{"formula": "ordered Rb1.5Na0.5Te", "sg": "Ibam, No. 72", "xc": "r2SCAN+rVV10 shifted to the HSE06 gap", "n_a(589 nm)": 2.13, "refractive index at 589 nm for light polarized along b": 2.14, "index of refraction along c at a wavelength of 589 nm": 2.11}
{"formula": "YBO3", "sg": "P-1", "xc": "DFT-r2SCAN", "B–O nearest-neighbor distance [Å]": 1.35, "Y–O nearest-neighbor distance [Å]": 2.21}
{"formula": "Sn3PO4F3", "sg": "R3, No. 146", "xc": "DFT-r2SCAN", "elastic modulus c11 [GPa]": 32.5, "elastic modulus c12 [GPa]": 6.5, "elastic modulus c13 [GPa]": 7.2, "elastic modulus c33 [GPa]": 62.1, "elastic modulus c44 [GPa]": 15.1, "elastic modulus c14 [GPa]": 5.0}
{"formula": "TbPr2Cs3Te6", "sg": "C2/m, No. 12", "xc": "DFT-HSE06", "remark": "4f levels left out", "theoretical minimum vertical gap between the valence and conduction bands [eV]": 2.43, "theoretical E_g^SOC [eV]": 1.60, "theoretical minimum direct band gap with spin-orbit coupling [eV]": 2.31}
{"formula": "SnGa2In2", "sg": "C2/m, No. 12", "xc": "DFT-r2SCAN", "unscreened intraband plasma energy [eV]": 5.22, "minimum unscreened plasma energy over polarizations [eV]": 4.48, "energy of the lowest-lying plasmon [eV]": 12.43, "−Re(ε)/Im(ε) at a wavelength of 633 nm": 0.97, "solar absorptance of an opaque sample [%]": 19, "fraction of daylight transmitted by a 10-nm-thick film [%]": 10}
{"formula": "Fe4O21As3", "sg": "Cmm2, No. 35", "xc": "r2SCAN+U", "mean net atomic charge of Fe from Bader analysis [e]": 1.94, "mean net atomic charge of As from Bader analysis [e]": 2.90, "mean net atomic charge of O from Bader analysis [e]": -0.78}
{"formula": "LaICl2", "sg": "P2_1/m, No. 11", "xc": "r2SCAN+rVV10", "absolute value of the nuclear quadrupole coupling constant of iodine [MHz]": 136, "highest pure quadrupole resonance frequency of iodine [MHz]": 36.4}
{"formula": "Li2NpTiS4", "sg": "P2/m", "xc": "DFT-r2SCAN", "magnetic moment [Bohr magnetons per atom]": 0.00}
{"formula": "TaRbSi3O9", "sg": "P-6c2, No. 188", "xc": "DFT-r2SCAN", "theoretical electronic band gap [eV]": 4.84}
{"formula": "NpRhAlO6", "sg": "P4_2nm, No. 102", "xc": "r2SCAN+U", "Al–O nearest-neighbor distance [Å]": 1.89, "Rh–O nearest-neighbor distance [Å]": 2.02, "Np–O nearest-neighbor distance [Å]": 2.06}
{"formula": "TlC3ON3", "sg": "C2/c, No. 15", "xc": "DFT-r2SCAN", "Tl 6s PDOS per atom integrated over occupied states": 1.9, "band center ε_6s − E_VBM of occupied Tl states [eV]": -3.50, "Tl 6p PDOS per atom integrated over occupied states": 0.5, "band center ε_6p − E_VBM of occupied Tl states [eV]": -3.97, "C 2p PDOS per atom integrated over occupied states": 2.2, "band center ε_2p − E_VBM of occupied C states [eV]": -5.78}
{"formula": "FeTlBr4", "sg": "I4_1/amd, No. 141", "xc": "r2SCAN+U+rVV10", "electron band mass [m_e]": 6.10}